DFT results

Formula  Space group  System  Method  Remark  Result
beta-Ga₂O₃  C2/m  K(Ga) defect, octahedrally coordinated Ga site, q = -2, defect density 1e20 cm⁻³, without phonon-carrier scattering  HSE06 (partly with r2SCAN force constants) + T-matrix and Boltzmann transport  the same calculation in r2SCAN missed its lab check on dopants that give free carriers; the defect's scattering is probably a little low; the longest shear waves are probably too slow  average phonon-defect scattering rate at 1 THz due to force-constant changes only 0.65 ns⁻¹
monoclinic HfO₂  -  Mg(Hf)-Liᵢ complex, charge 0, spin 1/2, about C1 symmetry, nucleus: O with 1 Li at 2.18 Å, 2 Hf at 2.18 to 2.25 Å and 1 Mg at 2.26 Å, with the most spin  HSE  this charge is never the stable one  smallest-magnitude principal value of the ¹⁷O hyperfine tensor 80.0 MHz; ¹⁷O principal hyperfine coupling constant (middle by magnitude) 80.3 MHz; oxygen-17 hyperfine interaction tensor eigenvalue farthest from zero -290 MHz; core-polarization contribution to the ¹⁷O isotropic hyperfine coupling constant 105 MHz
amorphous InGaZnO4 (cooled at 3 K/ps)  -  O atom (bonded to 1 In and 2 Ga; 3.63 Å from the defect) at an O vacancy with one H 2.4 Å away (charge -1; as H on metal; the missing O was bonded to 2 Ga and 1 Zn; the metals nearest to the vacant site are Zn at 1.4 Å, Ga at 1.4 Å, Ga at 2.0 Å, Zn at 3.4 Å and Zn at 3.7 Å)  r²SCAN  such values missed their lab check; a learned potential made the glass; it may ionize in a larger cell; metals trap two of the electrons, and in HSE06 such forms are almost never as stable as charge +1  ¹⁷O NMR quadrupolar coupling parameter C_Q 5.25 MHz; electric field gradient asymmetry parameter 0.45
Al/Ru-terminated RuAl(110) with one Ru atom in the outermost plane replaced by Zr  -  -  RPBE on rescaled rev-vdW-DF2 geometries  the same calculation in rev-vdW-DF2 missed its lab check on pure metals  substitution energy of Zr for Ru relative to bulk Zr and bulk Ru -0.64 eV; energy of segregation from the corresponding site 4.2 Å deep to this site (negative if favorable) -0.96 eV
(101) surface of α-cristobalite SiO₂ with a single-silanol density of 4.9 nm⁻²  -  etch step (*O)3Si(SH) + H2O(g) → (*O)2Si(OH)(SH) + *OH (H2O breaking the Si-O back bond), computational cell spanning 1.63 nm² in the surface plane  r2SCAN+rVV10  -  zero-point energy correction to the barrier relative to the adsorbed reactant -0.06 eV; ZPE(adsorbed reactant state) − ZPE(separated reactants) 0.11 eV
gaseous IrH(CH2CHCH2)(SiH3)(CO)3  -  -  ωB97X-D3(BJ)  -  μ 2.14 D
initially bare Mo(211), after adsorbing 16.5 Br per nm²  -  0.97 nm² cell  r2SCAN+rVV10  a rebuilt layer, which a real surface needn't reach; r2SCAN+rVV10's magnetism here may be an artefact  broken back-bond count per simulation cell 16
Sc on Hf's site in a stack of monoclinic HfO2(010) between Mo(110) electrodes with 5.6 more O per nm²  -  3.2 Å from the electrode's outer plane at interface 1, in the monoclinic HfO2, at a site bonded to 7 O, 9.4×10¹³ per cm²  GGA-PBEsol  one site in one model  number of electrons transferred from the defect to the electrode (Bader) -0.33; q_B(Sc), the net Bader charge 2.03 e
CH on S's site in free-standing monolayer GaS  -  -  r2SCAN+rVV10  a lower bound, as the guest's own compounds aren't counted; not checked against measurements  charge-neutral formation energy, Ga-rich limit, C from graphite, H from the H₂ molecule 1.69 eV; charge-neutral formation energy, S-rich limit, C from graphite, H from the H₂ molecule 3.15 eV
(2×2)-O_hcp/Ru(0001) at θ_O = 0.25  -  O atom (in C12H9Co2O6; bonded to C, and to Ru of the surface; O-C 1.24 Å, O-surface Ru 2.19 Å; one of 2 alike) of reacted dicobalt hexacarbonyl tert-butylacetylene (split into C12H9Co2O6 (on O and Ru) and H (on Ru)), surface concentration Γ = 0.57 nm⁻²  r2SCAN ΔSCF on r2SCAN+rVV10 geometries  not checked against measurements; other products may be lower  ΔE_B(O 1s) + Φ(adsorbate-free surface), relative to gaseous Co2(CO)6(HC≡CtBu), O bonded to C -3.45 eV; initial-state part of the O 1s shift (relative to O bonded to C in gaseous CCTBA, after adding the adsorbate-free surface's work function) -0.50 eV; final-state (screening) part of the O 1s shift (relative to O bonded to C in gaseous CCTBA, after adding the adsorbate-free surface's work function) -2.95 eV
the reaction WF6* + Si(CH3)3* → WF5* + SiF(CH3)3* on W(110)  -  -  harmonic transition-state theory on rev-vdW-DF2  this method missed its lab check on barriers; the path may rise further; a lower path, on which other bonds change too, may exist; only an estimate, as no saddle converged; further bonds break past the saddle  log₁₀(k_−1/s⁻¹), reverse step, per site with θ = 1 for each reacting adsorbate, T = 300 °C -5.8
Ge(111) with one H on each top Ge atom  -  etch step (*Ge)2GeCl2 + Cl(g) → (*Ge)GeCl3 + *Ge• (Cl• breaking the Ge-Ge back bond; once the site has reacted with 1 HCl), simulation cell with a 1.25 nm² cross-section parallel to the surface  rev-vdW-DF2//r2SCAN+rVV10  not checked against measurements; its electronic state is in doubt; without the halogen atom's spin-orbit coupling  product energy with respect to the separated reactants -2.02 eV
wurtzite ZnO  P63mc  Rh on Zn's site, charge +2, spin 1/2, about Cs symmetry, nucleus: Zn with 4 O at 1.94 to 2.06 Å, 3.42 Å from the atom with the most spin, mean of 2 alike  HSE  the isotropic part lacks core polarization  a_iso(⁶⁷Zn) 2.79 MHz; ⁶⁷Zn dipolar hyperfine coupling T (A∥ = a_iso + 2T) 0.70 MHz
interstitial H near the interface of SiO2 on Si0.5Ge0.5(001) strained to Si  -  4.0 Å into the Si0.5Ge0.5 from interface 2, bonded to 2 Si at charge +1, bonded to 1 Si at charge -1, Fermi level at the VBM of Si0.5Ge0.5, against H2 molecules  HSE  one site in one model; its depth differs with its charge; not checked against measurements  defect formation energy E_f for q = +1 1.08 eV
Zn at an Ru site in a-Ru₄₆W₂₈N₂₆  -  avg. over sites  r²SCAN  not checked against measurements; a learned potential made the glass; only 1 site gave a value; sites were chosen for an easy hop of the host's atom  vacancy-mediated migration barrier into an adjacent Ru vacancy 0.25 eV; activation energy of the vacancy hop relative to that of Ru itself (difference in barriers minus vacancy binding) -0.61 eV
Ti-doped Σ9 (114)[11̄0] symmetric tilt grain boundary of fcc Rh  -  segregation site: most compressed Rh, boundary area per solute atom = 1.23 nm²  r²SCAN  this method missed its lab check  E_seg relative to a substitutional site in bulk Rh (negative if bound) 0.18 eV
CH₂C(CH₂)NCHCHN/NiAl(100) (Al-terminated)  -  -  rev-vdW-DF2  -  q_Bader(ads) -3.22 e; adsorption-induced work function change at a coverage of one adsorbate per 1.0 nm² -0.31 eV; highest harmonic vibrational frequency of the adsorbate 3070 cm-1
CH2OH adsorbed on Ir(211) precovered with 1.6 hfac per nm²  -  1.82 nm² cell, hfac: hexafluoroacetylacetonate  rev-vdW-DF2  this method missed its lab check on clean surfaces  energy of formation from CH₄(g), H₂O(g) and H₂(g) -0.12 eV
cubic ZnS (F-43m) with Al on 3.12% of the Zn sites (8.0×10²⁰ cm⁻³)  -  periodic array of neutral dopants, at the undoped r2SCAN lattice, no spin-orbit coupling  LAK on r2SCAN geometries  the same calculation in HSE06 missed its lab check  shift of the absorption onset to higher energy on filling the rigid bands of the undoped host with as many electrons 1.041 eV; m*_opt (undoped host, rigid bands, same electron concentration) 0.462 mₑ; bare plasma energy for the same number of electrons in the rigid bands of the undoped host 1.54 eV
interstitial H in amorphous In-Hf oxide (In:Hf = 5:1)  -  -  HSE  a learned potential made the glass; not checked against measurements; the RPA puts such levels lower in energy; some of its traps are shallow in r2SCAN, and may ionise in a larger cell  sample-to-sample standard deviation of the ε(+1/-1) charge transition level, each charge state at its most stable site 0.22 eV